First-principles data

formula; space group; theory; result
HfAu₄Zn₃; P4/mmm; r2SCAN; "average QTAIM atomic volume of Hf 12.8 Å³; average QTAIM atomic volume of Au 21.1 Å³; average QTAIM atomic volume of Zn 12.1 Å³"
FeNi₂; C2/m; r2SCAN; "average QTAIM atomic volume of Fe 10.6 Å³; average QTAIM atomic volume of Ni 11.2 Å³"
moganite-type AlPO₄; -; r2SCAN; "average QTAIM atomic volume of Al 3.5 Å³; average QTAIM atomic volume of P 2.6 Å³; average QTAIM atomic volume of O 17.8 Å³"
BeSc₆Br₁₀; P1̄; r2SCAN+rVV10; "average QTAIM atomic volume of Be 23.2 Å³; average QTAIM atomic volume of Sc 12.1 Å³; average QTAIM atomic volume of Br 34.2 Å³"
UPu₅P₆; C2/m; r2SCAN; "average QTAIM atomic volume of U 21.0 Å³; average QTAIM atomic volume of Pu 20.9 Å³; average QTAIM atomic volume of P 26.3 Å³"
Cs₂KTiF₆; Immm; r2SCAN+U; "average QTAIM atomic volume of Cs 34.2 Å³; average QTAIM atomic volume of K 17.9 Å³; average QTAIM atomic volume of Ti 7.9 Å³; average QTAIM atomic volume of F 15.8 Å³"
CdO; P63/mmc; r2SCAN; "average QTAIM atomic volume of Cd 16.5 Å³; average QTAIM atomic volume of O 14.1 Å³"
CaZn(AsO₄)F; C2/c; r2SCAN; "average QTAIM atomic volume of Ca 12.1 Å³; average QTAIM atomic volume of Zn 8.5 Å³; average QTAIM atomic volume of As 7.6 Å³; average QTAIM atomic volume of O 14.6 Å³; average QTAIM atomic volume of F 12.0 Å³"